Nb$_2$SiSTe [P3m1] was studied in HSE06+D3(BJ), where its density of states within about 0.4 eV of the Fermi energy equals 0.263 states/eV per atom.
Within HISS, Ca$_6$SO$_2$Cl$_6$ [P-31m] is found to have a CBM effective mass of 0.80 m_0.